Calculations on BaSr3Zr4O12 [Pm] with PBE yield an enthalpy of mixing ΔH_mix from the Pnma end members SrZrO3 and BaZrO3 of 9.296 meV/atom.